Calculated properties

Crystal & Symmetry & Functional & Result \\
\hline
Nb2Co3B2 & C2/m & r2SCAN & V/N 10.9 Å³/atom \\
Ta2MnRh9 & P4/mmm & r2SCAN & first-neighbor distance r(Ta–Rh) 2.69 Å; first-neighbor distance r(Mn–Rh) 2.71 Å; d$_{NN}$(Rh–Rh) 2.71 Å \\
La$_4$NiAu$_3$ intermetallic & Pmm2, no. 25 & r2SCAN & bare intraband plasma frequency ħω_p 3.88 eV; minimum unscreened ħω_p over polarizations 3.47 eV; lowest volume plasmon energy E$_p$ 11.58 eV; LSPR quality factor −ε′/ε″ (λ = 633 nm) 0.50; solar absorptivity of the opaque material 39 %; light transmittance τ$_v$ of a 10 nm layer 35 % \\
Pd$_3$SbP & P2$_1$/c, no. 14 & r2SCAN & formation enthalpy -0.40 eV atom⁻¹ \\